Simulation summary

With DFT-LDA, we obtain for Zr3Ir2RhAl3 (space group P-62m) (remark: doubtful: it includes the strain energy of another functional's geometry) a heat of formation of -0.91 eV per atom. Calculations on NbRh2Cu (space group Fm-3m) with r2SCAN meta-GGA yield a heat of formation of -0.41 eV per atom.